Q: What does DFT (PBEsol) give for LaRhPdGa₂ (P4/nmm)?
A: The elastic constant C33 is 159.8 GPa, the elastic constant C44 is 32.11 GPa, the VRH Poisson's ratio is 0.378, the polycrystalline longitudinal elastic wave velocity v_l is 4.323 km s⁻¹, the v_t (polycrystal) is 1.917 km s⁻¹ and the Debye characteristic temperature from elastic data is 242.5 K.

Q: What does DFT (PBEsol) give for In₇P₂As₂Sb₃ (R3m)?
A: The elastic constant C33 is 95.87 GPa, the elastic constant C44 is 21.06 GPa, the VRH Poisson's ratio is 0.302 and the empirically predicted hardness H_V is 3.513 GPa.

Task: estimate the DFT (PBEsol) result for Zr₆AlAs₂ (P-62m).
Answer: elastic constant C33 177.5 GPa, elastic constant C44 77.98 GPa, VRH Poisson's ratio 0.276, polycrystalline longitudinal elastic wave velocity v_l 5.649 km s⁻¹, v_t (polycrystal) 3.143 km s⁻¹ and Debye characteristic temperature from elastic data 385.5 K

Q: What does DFT (PBEsol) give for ScPd₆Ge₂ (P-62m)?
A: The elastic constant C33 is 170.6 GPa, the elastic constant C44 is 54.60 GPa, the VRH Poisson's ratio is 0.371, the polycrystalline longitudinal elastic wave velocity v_l is 4.679 km s⁻¹, the v_t (polycrystal) is 2.119 km s⁻¹ and the Debye characteristic temperature from elastic data is 288.0 K.

Q: What does DFT (PBEsol) give for Y2Hf2Ir3 (R-3m)?
A: The elastic constant C33 is 136.6 GPa, the elastic constant C44 is 70.94 GPa, the VRH Poisson's ratio is 0.285, the polycrystalline longitudinal elastic wave velocity v_l is 3.948 km s⁻¹, the v_t (polycrystal) is 2.163 km s⁻¹ and the Debye characteristic temperature from elastic data is 262.7 K.

Task: estimate the DFT (PBEsol) result for Y₂NiN₂ (I4/mmm).
Answer: elastic constant C33 351.8 GPa, elastic constant C44 63.07 GPa, VRH Poisson's ratio 0.254, polycrystalline longitudinal elastic wave velocity v_l 6.631 km s⁻¹, v_t (polycrystal) 3.807 km s⁻¹ and Debye characteristic temperature from elastic data 523.3 K

Q: What does vdW-DF2 give for Ag₄In (I4/m)?
A: The elastic constant C33 is 60.06 GPa, the elastic constant C44 is 19.08 GPa and the VRH Poisson's ratio is 0.391.

Task: estimate the DFT-LDA result for Zr₂PS₂ (R-3m).
Answer: elastic constant C33 70.42 GPa, elastic constant C44 18.51 GPa and VRH Poisson's ratio 0.255

Q: What does DFT (PBEsol) give for LaCuIrGe₂ (I-4m2)?
A: The elastic constant C33 is 172.4 GPa, the elastic constant C44 is 57.10 GPa, the VRH Poisson's ratio is 0.347, the polycrystalline longitudinal elastic wave velocity v_l is 4.238 km s⁻¹, the v_t (polycrystal) is 2.053 km s⁻¹ and the Debye characteristic temperature from elastic data is 261.6 K.

Task: estimate the HSE06 hybrid DFT result for C40 TaGe2 (P6422).
Answer: elastic constant C33 442.8 GPa, elastic constant C44 115.8 GPa, VRH Poisson's ratio 0.208, polycrystalline longitudinal elastic wave velocity v_l 5.423 km s⁻¹, v_t (polycrystal) 3.292 km s⁻¹ and Debye characteristic temperature from elastic data 430.1 K

Q: What does DFT (PBEsol) give for Co2MoSi3 (R3m)?
A: The elastic constant C33 is 379.4 GPa, the elastic constant C44 is 102.2 GPa, the VRH Poisson's ratio is 0.278, the polycrystalline longitudinal elastic wave velocity v_l is 7.519 km s⁻¹, the v_t (polycrystal) is 4.167 km s⁻¹ and the Debye characteristic temperature from elastic data is 584.7 K.

Task: estimate the DFT (PBEsol) result for Ti₂Ni₃Si₄ (P-3m1).
Answer: elastic constant C33 241.1 GPa, elastic constant C44 63.94 GPa, VRH Poisson's ratio 0.300, polycrystalline longitudinal elastic wave velocity v_l 6.977 km s⁻¹, v_t (polycrystal) 3.727 km s⁻¹ and Debye characteristic temperature from elastic data 515.3 K

Q: What does DFT (PBEsol) give for SrMgIrO₆ (P312)?
A: The elastic constant C33 is 92.78 GPa, the elastic constant C44 is 39.45 GPa, the VRH Poisson's ratio is 0.321, the polycrystalline longitudinal elastic wave velocity v_l is 4.875 km s⁻¹, the v_t (polycrystal) is 2.504 km s⁻¹ and the Debye characteristic temperature from elastic data is 348.7 K.

Task: estimate the HSE06 hybrid DFT result for Zr6TiBi2 (P-62m).
Answer: elastic constant C33 111.4 GPa, elastic constant C44 68.70 GPa and VRH Poisson's ratio 0.297

Task: estimate the DFT (PBEsol) result for Mo₅B₂As (I4/mcm).
Answer: elastic constant C33 340.6 GPa, elastic constant C44 143.4 GPa, frequency of the highest optical mode at Γ in the computed cell 591.2 1/cm, VRH Poisson's ratio 0.319, polycrystalline longitudinal elastic wave velocity v_l 6.759 km s⁻¹ and v_t (polycrystal) 3.487 km s⁻¹

Q: What does DFT (PBEsol) give for Nb6NiCu (I4/mmm)?
A: The elastic constant C33 is 270.4 GPa, the elastic constant C44 is 42.83 GPa, the VRH Poisson's ratio is 0.386, the polycrystalline longitudinal elastic wave velocity v_l is 5.268 km s⁻¹, the v_t (polycrystal) is 2.270 km s⁻¹ and the Debye characteristic temperature from elastic data is 303.5 K.

Task: estimate the DFT (PBEsol) result for SrPt₂ZnGe (I-4m2).
Answer: elastic constant C33 131.6 GPa, elastic constant C44 31.52 GPa, VRH Poisson's ratio 0.420, polycrystalline longitudinal elastic wave velocity v_l 3.529 km s⁻¹, v_t (polycrystal) 1.310 km s⁻¹ and Debye characteristic temperature from elastic data 164.3 K

Q: What does DFT (PBEsol) give for LaPdSi (P6₃/mmc)?
A: The elastic constant C33 is 115.2 GPa, the elastic constant C44 is 29.59 GPa, the VRH Poisson's ratio is 0.363, the polycrystalline longitudinal elastic wave velocity v_l is 4.471 km s⁻¹, the v_t (polycrystal) is 2.072 km s⁻¹ and the Debye characteristic temperature from elastic data is 248.8 K.

Q: What does DFT (PBEsol) give for TiBi2 (I4/mcm)?
A: The elastic constant C33 is 133.1 GPa, the elastic constant C44 is 29.16 GPa, the VRH Poisson's ratio is 0.293, the polycrystalline longitudinal elastic wave velocity v_l is 3.499 km s⁻¹, the v_t (polycrystal) is 1.892 km s⁻¹ and the Debye characteristic temperature from elastic data is 219.5 K.

Q: What does DFT (PBEsol) give for Pd8In (I4/mmm)?
A: The elastic constant C33 is 232.7 GPa, the elastic constant C44 is 85.15 GPa, the VRH Poisson's ratio is 0.366, the polycrystalline longitudinal elastic wave velocity v_l is 4.733 km s⁻¹, the v_t (polycrystal) is 2.178 km s⁻¹ and the Debye characteristic temperature from elastic data is 296.3 K.

Task: estimate the HSE12s result for Pt4PdCu7 (P-3m1).
Answer: elastic constant C33 265.4 GPa, elastic constant C44 47.25 GPa and VRH Poisson's ratio 0.330

Q: What does r2SCAN meta-GGA give for Cs2MgBr4 (I4/mmm)?
A: The elastic constant C33 is 32.98 GPa, the elastic constant C44 is 3.56 GPa, the VRH Poisson's ratio is 0.314, the polycrystalline longitudinal elastic wave velocity v_l is 2.637 km s⁻¹, the v_t (polycrystal) is 1.373 km s⁻¹ and the Debye characteristic temperature from elastic data is 137.2 K.

Task: estimate the DFT (PBEsol) result for Al₂B₆N₅P₃ (P3m1).
Answer: elastic constant C33 580.5 GPa, elastic constant C44 113.8 GPa and VRH Poisson's ratio 0.233

Q: What does rVV10 give for NiSeS (R-3m)?
A: The elastic constant C33 is 58.41 GPa, the elastic constant C44 is 14.44 GPa and the VRH Poisson's ratio is 0.352.

Q: What does DFT (PBEsol) give for PdNiCuIn₂ (P3m1)?
A: The elastic constant C33 is 219.4 GPa, the elastic constant C44 is 23.46 GPa, the VRH Poisson's ratio is 0.377, the polycrystalline longitudinal elastic wave velocity v_l is 4.236 km s⁻¹, the v_t (polycrystal) is 1.885 km s⁻¹ and the Debye characteristic temperature from elastic data is 248.3 K.

Task: estimate the DFT (PBEsol) result for MoZnInF6 (P312).
Answer: elastic constant C33 35.24 GPa, elastic constant C44 10.46 GPa, maximum site-projected spin moment 1.916 Bohr magnetons, VRH Poisson's ratio 0.360, polycrystalline longitudinal elastic wave velocity v_l 3.467 km s⁻¹ and v_t (polycrystal) 1.621 km s⁻¹

Q: What does r2SCAN meta-GGA give for Nb₂WGe₂ (P4/mbm)?
A: The elastic constant C33 is 275.0 GPa, the elastic constant C44 is 133.2 GPa, the VRH Poisson's ratio is 0.282, the polycrystalline longitudinal elastic wave velocity v_l is 5.720 km s⁻¹, the v_t (polycrystal) is 3.152 km s⁻¹ and the Debye characteristic temperature from elastic data is 413.6 K.

Task: estimate the DFT (PBEsol) result for La₂CoAuC (P4/mmm).
Answer: elastic constant C33 289.8 GPa, elastic constant C44 23.68 GPa, VRH Poisson's ratio 0.325, polycrystalline longitudinal elastic wave velocity v_l 4.219 km s⁻¹, v_t (polycrystal) 2.147 km s⁻¹ and Debye characteristic temperature from elastic data 262.9 K

Task: estimate the DFT (PBEsol) result for ZrPd₇As₂ (I4/mmm).
Answer: elastic constant C33 201.2 GPa, elastic constant C44 68.83 GPa, VRH Poisson's ratio 0.377, polycrystalline longitudinal elastic wave velocity v_l 4.782 km s⁻¹, v_t (polycrystal) 2.123 km s⁻¹ and Debye characteristic temperature from elastic data 282.4 K

Task: estimate the DFT (PBEsol) result for Rh3NiAl6 (P3m1).
Answer: elastic constant C33 280.4 GPa, elastic constant C44 65.45 GPa, VRH Poisson's ratio 0.310, polycrystalline longitudinal elastic wave velocity v_l 6.402 km s⁻¹, v_t (polycrystal) 3.360 km s⁻¹ and Debye characteristic temperature from elastic data 455.5 K

Task: estimate the DFT (PBEsol) result for IrRh₈ (I4/mmm).
Answer: elastic constant C33 492.1 GPa, elastic constant C44 220.2 GPa, VRH Poisson's ratio 0.250, polycrystalline longitudinal elastic wave velocity v_l 6.313 km s⁻¹, v_t (polycrystal) 3.643 km s⁻¹ and Debye characteristic temperature from elastic data 504.9 K

Task: estimate the DFT (PBEsol) result for KNaCa₂Br₆ (R3).
Answer: elastic constant C33 28.28 GPa, elastic constant C44 10.30 GPa, frequency of the highest optical mode at Γ in the computed cell 203.0 1/cm, VRH Poisson's ratio 0.338, polycrystalline longitudinal elastic wave velocity v_l 3.216 km s⁻¹ and v_t (polycrystal) 1.590 km s⁻¹